First-principles data

In experiments on Nd2Sn2O7 (Fd-3m), the band gap is 3.5 eV (pyrochlore). With HSE06 hybrid DFT, we obtain for pyrochlore neodymium stannate (remark: 4f levels left out) a theoretical least direct gap of 4.45 eV, a theoretical band gap with spin-orbit coupling of 4.44 eV and a theoretical least direct gap with spin-orbit coupling of 4.44 eV.
Calculations on the cesium lead copper fluoride Cs<sub>2</sub>PbCuF<sub>6</sub> in I4/mmm with r2SCAN+U yield an energy above hull of 19 meV/atom, a density of 5.91 g/cm³ and a formation energy with spin-orbit coupling of -2.514 eV/atom.
Calculations on intermetallic Pt<sub>3</sub>Cu<sub>2</sub>Zn in P-3m1 with r2SCAN meta-GGA yield a states at Fermi level with spin-orbit coupling of 0.29 per eV per atom and a cohesive energy with spin-orbit coupling of 4.42 eV/atom.
With HSE06 hybrid DFT, we obtain for K2PbUSe4 in P2/m a theoretical least direct gap of 2.17 eV.
Calculations on the strontium nickel palladium germanide Sr<sub>2</sub>NiPd<sub>4</sub>Ge<sub>3</sub> in P-4m2 with r2SCAN meta-GGA yield a nearest neighbours (Pd–Ge) of 2.52 Å, a nearest neighbours (Ni–Pd) of 2.53 Å and a nearest neighbours (Sr–Pd) of 3.29 Å.
With r2SCAN meta-GGA, we obtain for intermetallic VFeRh<sub>2</sub> in P4/mmm a volume of 13.3 Å³/atom.
Calculations on C<sub>8</sub>H<sub>18</sub>N<sub>2</sub>NiO<sub>6</sub> in P2<sub>1</sub> with r2SCAN+rVV10 yield a nearest neighbours (H–O) of 0.98 Å, a nearest neighbours (N–H) of 1.02 Å, a nearest neighbours (H–C) of 1.09 Å, a nearest neighbours (C–O) of 1.25 Å and a nearest neighbours (Ni–O) of 2.05 Å.
With r2SCAN+rVV10, we obtain for clausthalite (lead selenide) an electrons per atom (filled shells, Pb 6s) of 1.9, a band centre from the valence band top (filled shells, Pb 6s) of -7.59 eV, an electrons per atom (filled shells, Pb 6p) of 1.6, an electrons per atom (filled shells, Se 4p) of 4.6 and a band centre from the valence band top (filled shells, Se 4p) of -2.50 eV.